Calculated properties

[r2SCAN+rVV10] a free-standing (001) film of 6 cation layers cut from monoclinic (P21/c) ZrO2, with 2 × (O added as a peroxide) on each face per 27 Å² cell (remark: not checked against measurements): surface stress along the cell's 5.13 Å edge (positive if tensile) = -0.86 N/m, surface stress perpendicular to the cell's 5.13 Å edge (positive if tensile) = 2.69 N/m, magnitude of the shear surface stress along the cell's 5.13 Å edge = 2.28 N/m